Q: What does DFT (PBEsol) give for the band of the C-H stretch of CH bonded to two C and Hf (mixed with the O-H stretch of hydrogen-bonded OH bonded to Si; 11 modes per cell) at the reacting site after the step O-Hf(C5H5)2Cl* + H2O → O-Hf(C5H5)2(OH)* + HCl (earlier: HfCp2Cl2 binds at O-H and loses Cl as HCl) on OH-terminated α-cristobalite SiO2(101) with 4.9 single Si-OH groups per nm² (1.6 nm² surface cell) (remark: another conformer than in r2SCAN+rVV10; the product may have lower forms)?
A: The avg. bond length (stretching bonds) is 1.091 Å.

Task: estimate the DFT (PBEsol) result for the band of the antisymmetric Si-N stretch of N bonded to two C and Si (mixed with the symmetric N-C stretch of CH3 bonded to N; one mode per cell) at the reacting site after the step N-H* + SiMe2(NMe2)2 → N-SiMe(NMe2)2* + CH4 on β-Si3N4(0001) surface terminated with 6.0 NH2 and 6.0 NH per nm² (1.5 nm² surface cell) (remark: the product may have lower forms).
Answer: avg. bond length (stretching bonds) 1.744 Å